Relaxed structures from a DFT study of these cases:
- (cyclopentadienyl)tris(dimethylamido)hafnium adsorbed on a full inhibitor layer of (dimethylamino)dimethyl(octyl)silane (bound by SiMe2(nOct)(NMe2) + H* → SiC10H23* + C2H7N; 2.8 per nm²) on amorphous SiO2 with 4.1 OH per nm²
- the reaction O-[C10H23Si]* + HfCp(NMe2)3 → O-Hf(C5H5)(NMe2)2* + [C10H23Si]NMe2 (HfCp(NMe2)3 = (cyclopentadienyl)tris(dimethylamido)hafnium) at a full inhibitor layer of (dimethylamino)dimethyl(octyl)silane (bound by SiMe2(nOct)(NMe2) + H* → SiC10H23* + C2H7N; 2.8 per nm²) on amorphous SiO2 with 4.1 OH per nm²
- the reaction O-H* + HfCp(NMe2)3 → O-Hf(C5H5)(NMe2)2* + HNMe2 (HfCp(NMe2)3 = (cyclopentadienyl)tris(dimethylamido)hafnium) at a full inhibitor layer of (dimethylamino)dimethyl(octyl)silane (bound by SiMe2(nOct)(NMe2) + H* → SiC10H23* + C2H7N; 2.8 per nm²) on amorphous SiO2 with 4.1 OH per nm²
- (cyclopentadienyl)tris(dimethylamido)hafnium adsorbed on a full inhibitor layer of (dimethylamino)dimethyl(octyl)silane (bound by SiMe2(nOct)(NMe2) + H* → SiC10H23* + C2H7N; 2.8 per nm²), less one molecule per cell, on amorphous SiO2 with 4.1 OH per nm²
- the reaction O-H* + HfCp(NMe2)3 → O-Hf(C5H5)(NMe2)2* + HNMe2 (HfCp(NMe2)3 = (cyclopentadienyl)tris(dimethylamido)hafnium) at a full inhibitor layer of (dimethylamino)dimethyl(octyl)silane (bound by SiMe2(nOct)(NMe2) + H* → SiC10H23* + C2H7N; 2.8 per nm²), less one molecule per cell, on amorphous SiO2 with 4.1 OH per nm²
- the reaction O-[C10H23Si]* + HfCp(NMe2)3 → O-Hf(C5H5)(NMe2)2* + [C10H23Si]NMe2 (HfCp(NMe2)3 = (cyclopentadienyl)tris(dimethylamido)hafnium) at a full inhibitor layer of (dimethylamino)dimethyl(octyl)silane (bound by SiMe2(nOct)(NMe2) + H* → SiC10H23* + C2H7N; 2.8 per nm²), less one molecule per cell, on amorphous SiO2 with 4.1 OH per nm²

They can include metastable forms and reference structures, such as a clean host or a free molecule. Learned potentials proposed many of the starting structures, and made any amorphous part.

A slab (C41H101HfN3O60Si32), relaxed in r2SCAN+rVV10 with the first 34 atoms held:
238
Lattice="12.0481 0 0 -0.1842 12.0409 0 0 0 35" pbc="T T F"
H 6.495 8.504 6
H 1.397 2.37 6.221
H 5.891 4.253 6.189
H 11.44 11.547 6.236
O 0.269 11.591 6.618
O 0.771 2.226 6.933
O 8.161 3.645 7.092
H 10.633 4.226 7.212
Si 6.606 3.958 7.436
Si 6.571 8.685 7.449
Si 0.771 0.764 7.654
O 7.192 10.182 7.743
H 2.94 4.14 7.884
Si 9.444 3.98 8.027
O 5.941 2.668 8.147
O 7.549 7.546 8.092
O 5.076 8.57 8.086
O 2.237 0.405 8.21
O 6.488 5.182 8.481
O 9.145 0.083 8.704
O 11.695 0.874 8.784
O 9.067 5.368 8.81
O 3.884 10.753 8.875
O 9.703 2.679 8.951
Si 7.654 6.183 8.968
Si 7.948 10.878 9.001
Si 3.326 0.06 9.346
Si 10.2 1.178 9.301
Si 4.285 9.267 9.312
O 8.806 9.659 9.647
O 2.968 8.441 9.835
O 6.863 11.426 10.101
O 5.329 9.28 10.562
O 2.308 11.819 10.685
Si 3.016 4.296 9.334
O 3.028 5.892 9.47
O 4.475 1.16 9.661
Si 5.369 2.511 9.668
O 4.381 3.738 9.994
O 1.798 3.613 10.164
O 7.3 6.461 10.515
Si 2.859 7.024 10.577
O 6.546 2.623 10.793
O 10.356 1.092 10.904
Si 9.179 9.461 11.214
O 1.415 6.806 11.281
O 10.675 9.982 11.436
O 11.731 3.265 11.584
O 4.13 7.042 11.597
Si 1.296 3.321 11.68
O 8.996 7.953 11.747
Si 7.096 11.496 11.707
O 9.059 3.158 11.804
Si 4.974 8.406 11.923
O 7.977 0.857 12.026
Si 10.465 2.333 11.952
Si 7.616 2.429 12.001
Si 7.658 7.057 11.965
Si 1.995 0.3 12.127
O 8.145 10.338 12.105
O 1.969 1.933 12.219
O 0.301 11.833 12.306
O 6.406 7.951 12.525
O 1.678 4.591 12.654
Si 1.157 6.137 12.736
Si 11.427 10.592 12.724
O 5.846 11.372 12.728
O 3.999 9.277 12.873
O 7.958 5.888 13.022
O 0.306 9.368 13.239
O 11.676 6.203 13.285
O 2.714 11.62 13.263
O 10.768 1.778 13.437
O 7.084 2.758 13.494
O 1.924 7.168 13.752
O 10.33 11.179 13.775
H 4.893 4.941 14.039
Si 3.359 10.299 13.959
Si 1.143 8.5 14.316
H 7.858 10.211 14.293
Si 5.925 11.337 14.386
Si 10.284 0.619 14.461
Si 8.489 5.735 14.547
O 9.191 4.266 14.738
O 8.735 0.953 14.765
Si 7.393 1.873 14.849
Si 11.229 6.591 14.824
O 9.641 6.869 14.819
H 5.155 7.957 14.874
O 2.273 9.502 14.879
O 7.097 10.341 14.87
O 4.522 10.778 14.948
O 6.202 0.79 14.977
H 1.808 3.587 15.094
H 10.08 4.287 15.127
C 4.685 4.798 15.104
H 4.848 3.745 15.344
H 3.627 5.022 15.261
O 0.022 7.901 15.334
O 7.304 5.881 15.592
O 11.138 0.621 15.821
H 0.676 2.449 15.836
O 11.539 5.337 15.78
C 5.157 7.692 15.933
C 1.377 3.261 16.044
H 10.047 9.629 16.016
H 7.911 3.557 16.119
Si 5.732 5.94 16.135
O 7.337 2.783 16.178
H 4.143 7.832 16.312
H 2.113 0.253 16.369
H 5.813 8.405 16.438
H 2.193 2.854 16.646
H 2.131 6.541 16.553
H 8.728 10.562 16.731
Si 0.552 4.684 16.9
H 0.837 10.156 16.885
C 9.759 10.234 16.879
H 4.659 0.895 17.21
Si 10.927 11.655 17.164
C 1.901 0.026 17.421
C 1.826 5.947 17.424
C 0.6 11.023 17.51
H 2.719 5.366 17.691
H 3.416 10.756 17.66
H 9.774 9.571 17.75
H 1.558 0.97 17.863
C 5.857 5.465 17.939
H 10.724 3.498 17.97
H 6.411 4.519 18
C 2.997 11.651 18.137
C 4.238 0.71 18.205
H 7.472 6.868 18.234
H 9.56 1.131 18.332
C 11.495 4.193 18.312
H 0.681 7.569 18.305
H 3.101 8.249 18.299
H 4.868 5.254 18.364
H 3.756 1.647 18.517
H 6.865 1.749 18.492
H 0.551 10.63 18.538
C 10.513 0.657 18.583
C 1.473 6.866 18.598
H 10.996 5.075 18.723
H 11.223 1.443 18.842
C 6.565 6.549 18.761
H 5.926 7.44 18.825
H 5.695 11.517 18.869
H -0.007 3.713 19.129
C 2.688 7.632 19.106
C 5.348 0.38 19.197
H 2.732 11.357 19.162
C 6.349 1.505 19.429
H 1.067 6.272 19.425
H 3.473 6.905 19.36
H 10.356 0.05 19.479
H 2.461 4.017 19.539
H 8.601 8.316 19.542
H 5.807 2.416 19.716
H 1.331 1.993 19.835
H 10.503 9.864 19.884
H 8.79 2.723 19.963
H 1.749 9.331 20.036
H 7.647 5.265 20.098
H 4.287 9.558 20.098
H 4.884 0.123 20.16
H 7.963 0.308 20.197
C 6.934 6.096 20.17
H 9.518 6.996 20.246
H 3.896 3.358 20.344
C 2.422 8.512 20.318
C 7.368 1.173 20.514
C 2.942 3.88 20.521
C 8.813 7.804 20.488
H 11.47 8.613 20.632
H 6.038 5.685 20.654
H 2.605 1.201 20.763
C 1.731 1.869 20.854
C 8.284 2.342 20.854
H 3.181 4.876 20.907
C 3.708 9.083 20.901
C 10.748 9.409 20.851
C 7.528 7.199 21.045
H 1.892 7.933 21.087
H 11.649 4.629 21.246
H 6.786 7.997 21.181
H 7.712 3.167 21.287
H 11.548 6.401 21.255
H 4.329 8.257 21.271
H 0.246 10.872 21.305
H 6.835 0.858 21.42
H 0.969 1.357 21.442
N 2.078 3.147 21.429
C 9.483 8.791 21.437
H 9.055 2.056 21.575
H 2.967 10.971 21.606
H 8.772 9.589 21.69
C 11.391 10.451 21.755
C 11.557 5.503 21.894
H 5.516 10.795 21.884
H 7.729 6.795 22.046
C 3.49 10.095 22.016
H 10.7 11.277 21.954
H 10.572 5.458 22.39
H 3.058 6.47 22.383
H 9.727 8.287 22.381
H 4.796 6.149 22.568
H 11.673 10.019 22.72
C 4.792 10.543 22.669
N 0.597 5.548 22.845
H 2.82 9.674 22.778
H 4.418 0.563 23.044
C 3.84 6.233 23.108
H 0.501 7.638 23.146
H 5.226 9.7 23.22
Hf 1.839 3.981 23.29
H 11.487 1.959 23.427
H 1.843 0.75 23.459
C 4.611 11.737 23.597
C 0.474 6.696 23.718
N 3.525 5.018 23.844
H 3.929 7.097 23.787
C 1.531 1.567 24.092
C 0.267 2.202 24.078
H 5.551 12.029 24.071
H 11.572 6.691 24.279
H 5.534 4.656 24.402
H 1.294 6.724 24.443
H 3.892 11.512 24.39
C 4.54 4.801 24.853
C 2.329 2.201 25.066
C 0.28 3.226 25.058
H 3.35 1.943 25.304
H 11.512 3.895 25.288
H 4.319 3.925 25.46
H 4.621 5.669 25.527
C 1.558 3.23 25.664
H 1.892 3.908 26.436

A slab (C30H78O60Si32), relaxed in r2SCAN+rVV10 with the first 34 atoms held:
200
Lattice="12.0481 0 0 -0.1842 12.0409 0 0 0 32.5" pbc="T T F"
H 6.495 8.504 6
H 1.397 2.37 6.221
H 5.891 4.253 6.189
H 11.44 11.547 6.236
O 0.269 11.591 6.618
O 0.771 2.226 6.933
O 8.161 3.645 7.092
H 10.633 4.226 7.212
Si 6.606 3.958 7.436
Si 6.571 8.685 7.449
Si 0.771 0.764 7.654
O 7.192 10.182 7.744
H 2.94 4.14 7.884
Si 9.444 3.98 8.027
O 5.941 2.668 8.148
O 7.549 7.546 8.092
O 5.076 8.57 8.086
O 2.237 0.405 8.21
O 6.488 5.182 8.481
O 9.145 0.083 8.704
O 11.695 0.874 8.784
O 9.067 5.368 8.81
O 3.884 10.753 8.875
O 9.703 2.679 8.951
Si 7.654 6.183 8.968
Si 7.948 10.878 9.001
Si 3.326 0.06 9.347
Si 10.2 1.178 9.301
Si 4.285 9.267 9.312
O 8.806 9.659 9.647
O 2.968 8.441 9.835
O 6.863 11.426 10.101
O 5.329 9.28 10.562
O 2.308 11.819 10.685
Si 3.013 4.293 9.334
O 3.018 5.889 9.475
O 4.474 1.161 9.66
Si 5.368 2.512 9.667
O 4.38 3.739 9.993
O 1.796 3.6 10.157
O 7.3 6.46 10.515
Si 2.855 7.025 10.579
O 6.545 2.625 10.79
O 10.359 1.094 10.904
Si 9.18 9.462 11.215
O 1.411 6.809 11.288
O 10.676 9.978 11.444
O 11.734 3.268 11.589
O 4.129 7.042 11.595
Si 1.3 3.316 11.676
O 8.997 7.954 11.747
Si 7.096 11.497 11.706
O 9.059 3.158 11.796
Si 4.973 8.406 11.922
O 7.974 0.86 12.028
Si 10.466 2.336 11.953
Si 7.615 2.433 11.997
Si 7.658 7.059 11.964
Si 1.996 0.294 12.129
O 8.147 10.341 12.104
O 1.968 1.928 12.22
O 0.305 11.822 12.315
O 6.406 7.953 12.521
O 1.7 4.588 12.641
Si 1.17 6.131 12.743
Si 11.424 10.588 12.736
O 5.845 11.372 12.726
O 4 9.276 12.874
O 7.956 5.895 13.024
O 11.699 6.167 13.321
O 0.287 9.36 13.269
O 2.719 11.617 13.264
O 10.77 1.777 13.438
O 7.08 2.77 13.488
O 1.938 7.17 13.75
O 10.324 11.186 13.779
Si 3.362 10.297 13.963
H 4.97 4.826 14.074
Si 1.148 8.491 14.33
H 7.86 10.221 14.282
Si 5.926 11.345 14.384
Si 10.275 0.625 14.463
Si 8.531 5.693 14.525
O 9.254 4.23 14.624
O 8.727 0.966 14.761
Si 7.387 1.888 14.844
O 9.66 6.84 14.833
H 5.234 7.882 14.785
Si 11.249 6.562 14.858
O 2.278 9.499 14.884
O 7.107 10.357 14.867
O 4.528 10.776 14.95
O 6.198 0.799 14.969
H 1.83 3.641 14.971
H 10.098 4.217 15.098
C 4.721 4.754 15.137
H 3.671 5.035 15.244
H 4.827 3.71 15.439
O 0.045 7.874 15.357
O 7.367 5.758 15.609
H 0.712 2.465 15.676
O 11.113 0.624 15.834
O 11.539 5.324 15.841
C 1.42 3.264 15.91
C 5.254 7.661 15.852
H 10.108 9.581 15.956
H 7.752 3.646 16.122
Si 5.789 5.908 16.131
O 7.319 2.786 16.179
H 4.249 7.831 16.245
H 5.927 8.385 16.316
H 2.027 0.395 16.446
H 2.247 2.821 16.47
H 2.257 6.414 16.551
H 8.745 10.456 16.666
C 9.788 10.167 16.819
Si 0.606 4.623 16.874
H 0.869 10.229 16.894
Si 10.888 11.63 17.155
H 4.51 1.134 17.284
C 1.878 5.871 17.427
C 1.825 0.124 17.488
C 0.577 11.067 17.535
H 9.82 9.502 17.689
H 3.388 10.915 17.677
H 2.73 5.264 17.767
H 10.886 3.291 17.944
H 1.439 1.037 17.961
C 5.899 5.523 17.955
H 6.457 4.586 18.079
H 7.532 6.908 18.221
H 0.749 7.566 18.183
H 3.156 8.208 18.213
C 2.939 11.778 18.186
C 4.135 0.873 18.281
H 9.464 1.077 18.292
C 11.639 3.999 18.298
H 4.907 5.332 18.378
H 6.716 2.012 18.535
C 1.509 6.86 18.538
C 10.369 0.539 18.59
H 0.53 10.652 18.552
H 3.628 1.769 18.668
C 6.589 6.658 18.721
H 5.972 7.564 18.666
H 11.118 4.821 18.797
H 5.677 11.729 18.791
H 11.068 1.261 19.014
H 0.202 3.488 19.046
C 2.737 7.615 19.036
C 5.297 0.535 19.206
H 2.695 11.442 19.202
H 3.51 6.88 19.298
H 1.059 6.321 19.381
H 9.906 11.884 19.386
C 6.247 1.695 19.474
H 8.923 8.079 19.454
H 5.671 2.558 19.833
H 10.939 9.571 19.805
H 8.731 2.869 19.853
H 1.845 9.348 19.955
H 4.386 9.536 19.961
H 7.886 0.481 20.143
H 4.889 0.185 20.163
C 6.857 6.341 20.188
C 2.509 8.522 20.235
H 7.508 5.461 20.253
C 7.321 1.35 20.498
C 8.904 7.846 20.525
H 5.91 6.054 20.662
H 9.547 6.965 20.657
C 8.271 2.507 20.776
H 6.851 8.391 20.845
C 3.823 9.067 20.779
C 10.919 9.357 20.88
C 7.483 7.502 20.958
H 1.99 7.967 21.027
H 11.551 8.472 21.017
H 4.437 8.224 21.121
H 8.853 9.905 21.144
H 7.736 3.345 21.229
C 9.491 9.023 21.292
H 0.466 10.775 21.317
H 6.841 1.037 21.433
H 9.076 2.218 21.456
H 3.158 10.965 21.541
H 10.888 11.425 21.536
C 11.504 10.53 21.653
H 5.696 10.767 21.713
C 3.673 10.07 21.913
H 7.49 7.268 22.029
H 9.464 8.81 22.368
C 5.013 10.473 22.518
H 3.027 9.655 22.696
H 11.556 10.305 22.721
H 5.468 9.598 22.994
H 4.67 0.465 23.051
C 4.894 11.609 23.524
H 5.863 11.872 23.954
H 4.227 11.339 24.346

A slab (C30H78O60Si32), relaxed in r2SCAN+rVV10 with the first 34 atoms held:
200
Lattice="12.0481 0 0 -0.1842 12.0409 0 0 0 32.5" pbc="T T F"
H 6.495 8.504 6
H 1.397 2.37 6.221
H 5.891 4.253 6.189
H 11.44 11.547 6.236
O 0.269 11.591 6.618
O 0.771 2.226 6.933
O 8.161 3.645 7.092
H 10.633 4.226 7.212
Si 6.606 3.958 7.436
Si 6.571 8.685 7.449
Si 0.771 0.764 7.654
O 7.192 10.182 7.744
H 2.94 4.14 7.884
Si 9.444 3.98 8.027
O 5.941 2.668 8.148
O 7.549 7.546 8.092
O 5.076 8.57 8.086
O 2.237 0.405 8.21
O 6.488 5.182 8.481
O 9.145 0.083 8.704
O 11.695 0.874 8.784
O 9.067 5.368 8.81
O 3.884 10.753 8.875
O 9.703 2.679 8.951
Si 7.654 6.183 8.968
Si 7.948 10.878 9.001
Si 3.326 0.06 9.347
Si 10.2 1.178 9.301
Si 4.285 9.267 9.312
O 8.806 9.659 9.647
O 2.968 8.441 9.835
O 6.863 11.426 10.101
O 5.329 9.28 10.562
O 2.308 11.819 10.685
Si 3.018 4.3 9.33
O 3.043 5.896 9.457
O 4.472 1.16 9.658
Si 5.363 2.511 9.663
O 4.379 3.738 9.992
O 1.799 3.624 10.161
O 7.32 6.453 10.523
Si 2.861 7.021 10.569
O 6.537 2.619 10.784
O 10.353 1.1 10.903
Si 9.179 9.475 11.219
O 1.408 6.785 11.255
O 10.661 10.02 11.472
O 11.729 3.283 11.563
O 4.128 7.039 11.594
Si 1.296 3.326 11.674
Si 7.091 11.504 11.706
O 9.042 3.172 11.757
O 9.007 7.967 11.753
Si 10.453 2.363 11.927
Si 4.978 8.4 11.922
O 7.964 0.867 12.04
Si 7.607 2.441 11.99
Si 7.675 7.061 11.971
Si 1.998 0.301 12.129
O 8.142 10.35 12.108
O 1.968 1.936 12.213
O 0.303 11.845 12.329
O 6.413 7.946 12.516
O 1.686 4.59 12.656
Si 1.159 6.137 12.722
O 5.839 11.367 12.72
Si 11.409 10.626 12.766
O 4.004 9.27 12.873
O 7.992 5.916 13.049
O 11.691 6.18 13.307
O 0.265 9.392 13.294
O 2.725 11.618 13.26
O 10.75 1.812 13.41
O 7.071 2.799 13.475
O 1.923 7.203 13.703
O 10.332 11.232 13.834
Si 3.369 10.295 13.956
Si 1.139 8.505 14.324
H 7.901 10.302 14.308
Si 5.929 11.352 14.378
Si 10.265 0.696 14.468
O 9.365 4.178 14.477
Si 8.608 5.616 14.513
O 8.715 1.011 14.782
Si 7.363 1.924 14.842
O 6.193 0.81 14.942
Si 11.302 6.524 14.873
O 9.706 6.761 14.916
O 2.28 9.502 14.88
O 7.119 10.37 14.867
O 4.54 10.762 14.945
H 4.753 6.784 14.977
H 10.12 4.077 15.069
H 5.785 8.222 15.07
H 1.914 3.222 15.307
O 0.049 7.874 15.357
O 7.437 5.569 15.618
C 5.286 7.451 15.658
O 11.127 0.805 15.817
O 11.714 5.285 15.816
H 2.758 6.054 15.813
H 7.339 3.798 16.044
O 7.287 2.836 16.159
H 0.68 2.429 16.28
C 1.488 3.161 16.313
H 4.549 7.949 16.293
H 10.126 9.813 16.424
H 8.218 8.271 16.529
H 1.106 11.111 16.551
Si 6.558 6.55 16.661
C 2.285 6.051 16.796
H 8.783 10.89 16.817
Si 0.89 4.825 16.869
H 2.269 2.78 16.977
H 1.966 7.07 17.023
C 9.779 10.57 17.132
Si 10.97 11.995 17.251
H 5.2 4.624 17.419
C 7.771 7.761 17.388
H 3.053 5.776 17.524
C 0.66 11.369 17.52
H 1.461 0.144 17.918
C 5.84 5.366 17.904
H 7.229 8.549 17.928
H 2.699 9.532 17.85
H 9.083 6.122 17.998
H 0.21 9.309 17.993
H 9.674 10.081 18.104
H 9.798 7.706 18.174
C 8.856 7.156 18.294
H 9.671 1.58 18.37
H 6.629 4.821 18.429
C 0.734 10.155 18.454
C 10.64 1.13 18.599
H 11.328 4.144 18.606
C 0.149 4.812 18.578
H 11.369 1.934 18.722
H 5.244 5.897 18.651
H 11.801 5.816 18.777
C 2.162 9.742 18.784
H 1.787 7.668 19.205
H 4.342 8.32 19.228
H 2.678 10.593 19.241
H 0.2 10.362 19.392
H 1.528 3.417 19.515
H 10.554 0.612 19.558
H 2.016 5.096 19.622
C 1.146 4.433 19.68
C 2.251 8.527 19.701
C 8.446 7.188 19.761
H 7.472 6.696 19.878
H 8.283 8.234 20.049
C 3.689 8.193 20.101
H 9.634 5.52 20.431
H 3.767 7.14 20.392
H 10.409 7.079 20.625
H 1.659 8.707 20.608
H 6.245 9.242 20.634
C 9.446 6.561 20.719
H 11.708 3.869 21.118
C 0.535 4.527 21.073
H 3.994 10.11 21.054
H 0.154 5.544 21.216
C 4.204 9.052 21.252
H 3.339 4.988 21.456
C 5.694 8.884 21.51
H 5.931 7.818 21.6
H 1.838 3.158 22.12
C 1.483 4.191 22.219
C 8.98 6.615 22.17
H 3.64 8.798 22.159
C 2.678 5.133 22.318
H 8.032 6.067 22.264
H 2.324 6.171 22.258
H 8.753 7.655 22.429
H 5.93 10.684 22.7
H 10.261 5.029 22.836
H 5.357 5.671 22.813
C 6.171 9.62 22.754
H 7.251 9.531 22.883
H 10.912 6.63 23.122
H 0.922 4.232 23.16
C 9.987 6.039 23.158
H 4.363 6.916 23.537
C 3.489 4.956 23.595
H 3.821 3.914 23.677
C 4.698 5.88 23.664
H 5.696 9.218 23.653
H 2.843 5.138 24.462
H 8.596 5.341 24.639
C 9.483 5.982 24.598
H 8.326 7.827 24.662
C 5.478 5.751 24.964
H 6.328 6.434 24.991
H 5.862 4.737 25.093
H 10.013 8.017 25.133
H 10.24 5.494 25.22
C 9.152 7.347 25.19
H 4.843 5.976 25.824
H 8.864 7.264 26.239

A slab (C41H101HfN3O60Si32), relaxed in r2SCAN+rVV10 with the first 34 atoms held:
238
Lattice="12.0481 0 0 -0.1842 12.0409 0 0 0 35" pbc="T T F"
H 6.495 8.504 6
H 1.397 2.37 6.221
H 5.891 4.253 6.189
H 11.44 11.547 6.236
O 0.269 11.591 6.618
O 0.771 2.226 6.933
O 8.161 3.645 7.092
H 10.633 4.226 7.212
Si 6.606 3.958 7.436
Si 6.571 8.685 7.449
Si 0.771 0.764 7.654
O 7.192 10.182 7.743
H 2.94 4.14 7.884
Si 9.444 3.98 8.027
O 5.941 2.668 8.147
O 7.549 7.546 8.092
O 5.076 8.57 8.086
O 2.237 0.405 8.21
O 6.488 5.182 8.481
O 9.145 0.083 8.704
O 11.695 0.874 8.784
O 9.067 5.368 8.81
O 3.884 10.753 8.875
O 9.703 2.679 8.951
Si 7.654 6.183 8.968
Si 7.948 10.878 9.001
Si 3.326 0.06 9.346
Si 10.2 1.178 9.301
Si 4.285 9.267 9.312
O 8.806 9.659 9.647
O 2.968 8.441 9.835
O 6.863 11.426 10.101
O 5.329 9.28 10.562
O 2.308 11.819 10.685
Si 3.016 4.294 9.329
O 3.027 5.891 9.447
O 4.476 1.161 9.662
Si 5.37 2.514 9.673
O 4.382 3.74 9.992
O 1.797 3.599 10.147
O 7.339 6.444 10.536
Si 2.846 7.014 10.563
O 6.542 2.629 10.81
O 10.319 1.098 10.912
O 1.392 6.753 11.246
Si 9.202 9.48 11.212
O 10.681 10.032 11.466
O 11.738 3.249 11.572
O 4.13 7.021 11.572
Si 1.311 3.31 11.669
O 9.014 7.975 11.745
Si 7.089 11.481 11.697
O 9.04 3.156 11.887
Si 4.957 8.396 11.905
Si 10.466 2.333 11.959
Si 7.667 7.094 11.979
Si 2.011 0.295 12.137
O 7.899 0.857 12.1
Si 7.568 2.435 12.061
O 8.178 10.365 12.098
O 1.986 1.927 12.211
O 0.317 11.843 12.357
O 6.403 7.987 12.498
O 1.731 4.569 12.633
O 5.814 11.228 12.647
Si 1.18 6.107 12.728
O 3.944 9.253 12.82
Si 11.387 10.647 12.785
O 7.947 6.021 13.137
O 2.752 11.626 13.266
O 11.744 6.062 13.39
O 0.197 9.397 13.353
O 10.747 1.838 13.463
O 7.053 2.828 13.545
O 1.944 7.222 13.644
O 10.28 11.292 13.798
H 9.189 3.885 13.868
Si 3.368 10.275 13.932
H 7.933 10.254 14.183
Si 1.146 8.492 14.306
Si 5.944 11.26 14.293
Si 10.243 0.721 14.529
Si 8.539 5.83 14.64
O 9.147 4.326 14.725
O 6.156 0.737 14.751
H 5.617 8.251 14.837
O 7.19 10.357 14.791
O 8.706 1.11 14.85
Si 7.259 1.911 14.921
Si 11.336 6.477 14.938
O 9.772 6.867 14.905
O 2.278 9.5 14.851
O 4.575 10.673 14.913
H 4.667 6.764 15.002
O 0.151 7.804 15.376
C 5.138 7.582 15.551
H 2.667 5.103 15.661
H 10.781 9.669 15.674
O 7.486 6.054 15.817
O 11.139 0.734 15.866
O 11.693 5.335 16.005
H 4.361 8.149 16.067
O 6.961 2.62 16.293
H 2.488 6.738 16.305
H 1.648 11.448 16.306
H 4.651 0.721 16.541
H 9.352 10.286 16.481
H 4.056 3.314 16.57
C 2.421 5.68 16.557
C 10.42 10.096 16.606
Si 6.434 6.971 16.721
H 7.587 9.075 16.722
H 10.319 3.368 16.814
H 7.819 0.135 16.874
H 9.207 2.007 17.02
H 8.125 4.127 16.974
H 0.711 2.781 17.053
H 1.047 9.232 17.093
Si 11.31 11.663 17.071
Si 0.758 5.241 17.252
H 3.19 5.479 17.302
C 1.102 11.371 17.25
C 4.493 1.318 17.425
C 4.194 2.696 17.443
H 5.226 4.992 17.383
H 10.539 9.331 17.374
C 9.608 2.893 17.492
C 7.222 8.447 17.539
H 9.59 5.616 17.769
H 3.46 10.139 17.805
H 6.415 11.246 17.759
H 1.704 0.102 17.909
C 0.776 3.494 17.88
N 8.52 3.811 17.857
C 5.695 5.798 17.948
H 6.366 9.004 17.95
C 1.301 9.969 17.854
C 7.373 11.785 17.855
H 8.127 11.037 18.117
H 9.076 7.619 18.285
Hf 6.539 2.527 18.389
H 10.113 2.591 18.403
H 1.707 3.297 18.414
H 0.742 7.421 18.394
H 2.874 8.582 18.369
C 2.688 9.664 18.424
C 9.098 4.986 18.513
H 4.917 6.29 18.54
H 11.232 6.659 18.464
H -0.046 3.292 18.563
C 0.253 6.462 18.592
C 8.298 8.312 18.618
H 6.404 5.362 18.655
H 8.81 9.272 18.736
H 0.573 9.804 18.66
C 10.93 0.177 18.758
H 9.879 0.46 18.82
C 4.596 0.877 18.758
C 4.121 3.107 18.794
N 7.513 0.785 18.861
H 8.333 5.561 19.027
H 11.539 1.006 19.125
H 3.895 4.102 19.143
H 4.667 11.919 19.071
H 9.843 4.679 19.245
H 10.91 11.375 19.44
C 4.369 1.975 19.608
H 2.676 5.949 19.735
H 4.983 9.993 19.903
C 2.827 10.1 19.877
C 0.534 6.035 20.04
H 7.184 7.008 19.962
C 7.807 7.91 20.002
H 2.711 11.187 19.951
C 7.458 0.171 20.173
H 8.917 2.758 20.233
H 0.318 4.969 20.178
H 6.451 11.485 20.246
N 6.895 3.378 20.281
H 7.154 8.7 20.392
H 8.202 11.659 20.386
C 1.963 6.32 20.485
H 2.107 7.406 20.516
H 4.192 8.577 20.545
H 1.995 9.673 20.453
C 4.137 9.673 20.525
H 9.608 6.881 20.55
H 4.404 1.959 20.686
H 11.909 6.566 20.723
C 8.216 3.291 20.878
H 5.024 4.169 20.875
H 7.31 0.916 20.953
C 8.974 7.681 20.955
H 9.606 8.579 20.975
H 8.637 4.281 21.117
C 6.035 4.022 21.247
H 6.423 5.016 21.526
H 2.41 4.632 21.741
H 8.175 2.741 21.832
C 2.294 5.718 21.845
H 4.371 6.297 21.769
C 4.3 10.219 21.937
H 4.294 11.317 21.902
H 6.44 10.071 22.081
H 5.97 3.446 22.187
H 7.867 6.469 22.34
C 8.565 7.315 22.374
H 1.441 5.865 22.52
C 3.542 6.309 22.489
H 3.422 9.934 22.532
H 5.586 8.647 22.636
C 5.56 9.742 22.646
H 3.36 7.366 22.72
H 10.303 6.124 22.764
H 8.012 8.149 22.819
C 9.751 6.937 23.253
H 10.445 7.786 23.31
H 4.161 4.522 23.505
H 6.011 6.217 23.717
C 3.961 5.572 23.753
C 5.658 10.249 24.078
H 5.653 11.341 24.106
C 5.187 6.164 24.437
H 3.123 5.559 24.46
H 8.708 5.627 24.604
H 6.572 9.908 24.567
C 9.368 6.501 24.665
H 4.974 7.198 24.731
H 4.81 9.901 24.675
H 7.707 7.849 25.071
H 10.268 6.167 25.19
H 5.882 4.335 25.369
C 8.688 7.596 25.478
H 9.291 8.509 25.484
C 5.621 5.358 25.653
H 6.491 5.8 26.142
H 4.817 5.299 26.391
H 8.542 7.29 26.515
